{"compound": "one Se atom on free-standing graphene with a two-atom vacancy", "method": "r2SCAN+rVV10", "remark": "r2SCAN+rVV10 missed the one such barrier measured; bonds of the sheet break open", "E(TS) − E(sheet) − E(free atom) for passage through the sheet [eV]": -4.80}
{"compound": "one S atom on suspended monolayer hexagonal BN with a 21.8° tilt boundary composed of pentagon and heptagon rings that has B–B bonds", "system": "relaxed defect has inequivalent sides, one taken as the top", "method": "RPBE-D3(0) on r2SCAN+rVV10 geometries", "remark": "r2SCAN+rVV10 missed the one such barrier measured; bonds of the sheet break open; partly strain, at r2SCAN+rVV10's lattice constant", "E(TS) − E(sheet) − E(free atom) for passage through the sheet [eV]": 1.10, "penetration TS energy referenced to an adatom on the defect-free sheet [eV]": 1.82}
{"compound": "one F atom on free-standing monolayer h-BN with a four-atom hole (one N and its three neighbours)", "method": "r2SCAN+rVV10", "remark": "not checked against measurements; roughly relaxed, and needn't be a minimum or a saddle", "energy relative to the isolated atom, pinned at the widest channel's narrowest point [eV]": 0.29}